DFT results

fluorinated monoclinic HfO2(-111) surface (18.3 F/nm²), O atom (bonded to O) of intact adsorbed O3, adsorbate coverage of 0.76 per nm² | r²SCAN on r²SCAN+rVV10 geometries (remark: the surface is metastable, as it has a lower form) | O Bader charge (ground state): -0.04 e
Ni(CO)* → Ni* + CO* on the Al/Ni-terminated NiAl(110) surface with 4.3 Al(CH3) nm⁻² preadsorbed, surface cell area 0.94 nm² | r²SCAN+rVV10//rev-vdW-DF2 (remark: this method puts whole depositions too far uphill) | reaction energy relative to isolated adsorbed species, without coadsorbate interactions: 0.72 eV
rutile GeO2 in P42/mnm, Hg on Ge's site, charge 0, spin 1, about D2h symmetry, nucleus: Ge with 6 O at 1.84 to 1.93 Å, 2.95 Å from the atom with the most spin, mean of 2 alike | DFT-HSE06 (remark: the isotropic part lacks core polarization) | a_iso(⁷³Ge): 6.27 MHz | anisotropic ⁷³Ge hyperfine coupling constant b (A∥ = a + 2b): -0.05 MHz
non-crystalline In–Ga–Zn oxide with [In]:[Ga]:[Zn] = 2:3:1, O atom (bonded to 1 In and 2 Ga at 1.84 to 2.08 Å), pristine structure from quench run 5 | LAK on r²SCAN geometries (remark: such values missed their lab check; a learned potential made the glass) | ¹⁷O quadrupolar coupling constant C_Q: 2.84 MHz
clean (110) surface of copper, surface Cu atom (bonded to 11 Cu, and to Zn of the adsorbate; 1.1 Å below the adsorbate-free surface's top heavy atom) beside the adsorbed product of the step ZnEt2 → ZnEt* + Et*, adsorbate coverage of 0.93 per nm² | PBEsol ΔSCF on r²SCAN+rVV10 geometries (remark: its lab check passed, but had no case like this; the product may have lower forms) | Cu 2p3/2 binding energy (referenced to the Fermi level, calibrated to one measured line): 932.88 eV | Cu 2p3/2 chemical shift referenced to the substrate's own Cu 2p3/2 line: 0.07 eV
gas-phase oxidative-addition pathway from PtCl2(CO) + HF to PtHCl2F(CO) | ωB97M-V//ωB97X-D3(BJ) | Eckart transmission coefficient for the highest-energy transition state at 100 °C: 2.3 | Eckart transmission coefficient for the highest-energy transition state at 200 °C: 1.6 | Eckart transmission coefficient for the highest-energy transition state at 300 °C: 1.4 | Eckart transmission coefficient for the highest-energy transition state at 400 °C: 1.3
a bilayer of BiTeCl (Cl-Bi-Te from the bottom) on BiTeCl (Te-Bi-Cl from the bottom) in AbC AbC stacking, sites lettered from the bottom, anions in capitals | optB86b-vdW (remark: not checked against measurements; sensitive to the choice of valence shells) | interlayer spacing d (between the facing atomic planes): 2.688 Å
intermediate in the aqueous cleavage of the Si-O bond of SiF-O at a corner of the prism Si6O9, on the edge between its two triangles, whose other corners bear H (a cluster model of SiO2) by HF with H3O⁺, 3 further explicit waters, etchant at 1 mol/L, its parts already together, associative path; at this point: adduct | B3LYP-D4/C-PCM | r(Si–O_leaving): 1.658 Å
ZrO2(-111) (monoclinic, hydroxylated, bridging OH at 4.5 nm⁻²), surface Zr atom (bonded to 6 O, and to N of the adsorbate; 1.3 Å below the adsorbate-free surface's top heavy atom) beside intact adsorbed benzotriazole, adsorbate coverage of 0.75 per nm² | HSE06 ΔSCF on r²SCAN+rVV10 geometries (remark: its lab check passed, but had no case like this; its calibration, in a metal, may not carry over; at best metastable, as a reacted form is lower; a bond of the surface opens; less sure for a transition metal in a compound) | Zr 3d5/2 core-level binding energy (CLBE, from the surface's pre-adsorption vacuum level, aligned to one measured peak): 186.38 eV
GaN(0001) with 75% of the surface Ga atoms terminated by NH2 and 25% by NH3, etch step *Ga + *NH2 + HF(g) + HF(g) → *Ga-F + HF(g) + NH3(g) (HF turning NH2 into NH3, with a second HF as the proton's relay), 1.05 nm² surface cell | ωB97M-V//r²SCAN+rVV10 (remark: not checked against measurements; the polar slab has an unscreened field) | energy change of reaction, separated reactants to products after desorption: -1.24 eV | lowest reaction energy found among the sites, separated reactants to separated products: -1.24 eV | energy of the adsorbed product state with respect to the separated reactants: -0.49 eV
non-crystalline In–Ga–Zn oxide with [In]:[Ga]:[Zn] = 3:1:1, Ga atom (bonded to 5 O at 1.86 to 2.01 Å), pristine structure from quench run 7 | r²SCAN with semicore states (remark: such values missed their lab check; a learned potential made the glass) | quadrupole interaction constant C_Q of the ⁷¹Ga nucleus: -10.7 MHz
adsorbed ClF3 on hydroxylated bixbyite-type In2O3(111), 3.4 bridging OH/nm², molecularly adsorbed at 0.56 per nm² | rev-vdW-DF2//r²SCAN+rVV10 (remark: not checked against measurements; partly dissociated, with a bond stretched by over 18%; at best metastable, as a reacted form is lower in r2SCAN+rVV10) | ΔE_ads (negative means binding): -1.65 eV